Simulation summary

ordered Mg<sub>0.25</sub>Zn<sub>0.75</sub>F<sub>2</sub> (space group Immm) | DD-RSH-CAM | theoretical band gap: 11.28 eV
Ge2SSe2Te (space group P3m1) | HSE12s | theoretical band gap: 0.00 eV
Ga2 N4 Sn1 Zn1 (space group Pmm2) | HSE12 | theoretical band gap: 1.49 eV
Sc2 Y1 (space group I4/mmm) | LDA | theoretical band gap: 0.00 eV
LaCoCd5 (space group P4/mmm), on the lattice of LaCoIn5 | HSE06 | theoretical band gap: 0.00 eV
Ag1 Hf4 N2 Sn1 (space group P-6m2) | OFR2 | theoretical band gap: 0.00 eV
As2 Ga7 P3 Sb2 (space group R3m) | TASK | theoretical band gap: 0.30 eV
Cl5 Cs2 In1 (space group I4mm) | GGA-PBEsol | theoretical band gap: 3.54 eV